Simulation summary

DFT (PBE) predicts that KLaSi4 (space group Pmmm, #47) has a volume of 26.4 Å³/atom.